First-principles data

* Ru2B3 (P63/mmc), temperature: 1600: PET-MAD, by classical dynamics average linear CTE (300–1600 K, MD with a universal MLIP) 7.9 10⁻⁶/K
* monoclinic Ta2V2C3 (C2/m), temperature: 1600: PET-MAD, by classical dynamics average linear CTE (300–1600 K, MD with a universal MLIP) 7.2 10⁻⁶/K